Calculated properties

| Formula | System | Theory | Remark | Harmonic vibrational frequency [cm-1] |
|---|---|---|---|---|
| α-cristobalite SiO₂(101) slab bearing 4.9 single silanols (≡Si-OH) per square nanometer of surface | loss peak (mostly the O-H stretch of weakly hydrogen-bonded OH bonded to Si; the lower in wavenumber of 2 such) in the infrared difference spectrum (after less before, reacting groups only, field normal to the surface, 20 cm-1 line width) of the step O-H* + SiPh(OMe)3 → O-SiPh(OMe)2* + MeOH, 1.6 nm² cell | r2SCAN+rVV10 | such values missed their lab check in r2SCAN+rVV10; the product may have lower forms | 3697 |